Computed values

CaK2I3Br (Cm, #8) | SevenNet-l3i5+D3(BJ) (machine-learned potential) | bulk modulus 16 GPa